Calculated properties

Within HSE06-D3(BJ)//r2SCAN+rVV10, the reaction O-La(iPrCp)2* + O3 → O-La(iPrCp)(iPrCpO3)* (oxidant's insertion; following O-H* + La(iPrCp)3 → O-La(iPrCp)2* + iPrCpH; the grafted La is bonded to two O and two OH of the surface) on alpha-cristobalite SiO$_{2}$ (101) surface, single silanol coverage 4.9 /nm² (1.63 nm² slab cell) (remark: not checked against measurements; a barrierless path may exist; a higher saddle may lie on the way; its electronic state is in doubt; one determinant describes ozone poorly; the reference surface relaxed to a lower form) is found to have a ΔE‡ measured from the infinitely separated reactants of 0.37 eV.